r2SCAN+rVV10 gives Au2SiTe4 (I-42m) an interband contribution to ε2 at 0.5 eV of 47, an interband contribution to ε2 at 0.75 eV of 19, an interband contribution to ε2 at 1 eV of 20, an interband contribution to ε2 at 1.25 eV of 13, an interband contribution to ε2 at 1.5 eV of 6.2 and an interband contribution to ε2 at 2 eV of 4.9. r2SCAN predicts that Pd2HfY (P4/mmm) has an interband contribution to ε2 at 0.5 eV of 53, an interband contribution to ε2 at 0.75 eV of 27, an interband contribution to ε2 at 1 eV of 16, an interband contribution to ε2 at 1.25 eV of 16, an interband contribution to ε2 at 1.5 eV of 14 and an interband contribution to ε2 at 2 eV of 9.0. r2SCAN predicts that Y2Cu3Zn4 (Fmmm) has an interband contribution to ε2 at 0.5 eV of 93, an interband contribution to ε2 at 0.75 eV of 55, an interband contribution to ε2 at 1 eV of 55, an interband contribution to ε2 at 1.25 eV of 36, an interband contribution to ε2 at 1.5 eV of 35 and an interband contribution to ε2 at 2 eV of 22. r2SCAN predicts that Pt6Mg5Ge (Cmmm) has an interband contribution to ε2 at 3 eV of 12 and an interband contribution to ε2 at 5 eV of 5.6. r2SCAN predicts that AlY2Ca (P4/mmm) has an interband contribution to ε2 at 3 eV of 8.6 and an interband contribution to ε2 at 5 eV of 4.2. r2SCAN gives In2AgBa (Cmcm) an interband contribution to ε2 at 3 eV of 14 and an interband contribution to ε2 at 5 eV of 3.1. r2SCAN gives YAgGa2 (Pnma) an interband contribution to ε2 at 3 eV of 21 and an interband contribution to ε2 at 5 eV of 6.3. r2SCAN predicts that FeMnB2 (Pmn2_1) has an interband contribution to ε2 at 3 eV of 13 and an interband contribution to ε2 at 5 eV of 9.8. r2SCAN predicts that Ti5P3 (P6_3/mcm) has an interband contribution to ε2 at 3 eV of 11 and an interband contribution to ε2 at 5 eV of 10. r2SCAN gives Ga5Pt2Sr5 (C2/m) an interband contribution to ε2 at 3 eV of 4.9 and an interband contribution to ε2 at 5 eV of 3.4. r2SCAN predicts that AlZn4Au3Sr2 (P-4m2) has an interband contribution to ε2 at 3 eV of 5.9 and an interband contribution to ε2 at 5 eV of 5.6. r2SCAN predicts that Cu8Al2Ge (C2/m) has an interband contribution to ε2 at 0.5 eV of 95, an interband contribution to ε2 at 0.75 eV of 40, an interband contribution to ε2 at 1 eV of 24, an interband contribution to ε2 at 1.25 eV of 18, an interband contribution to ε2 at 1.5 eV of 13 and an interband contribution to ε2 at 2 eV of 12.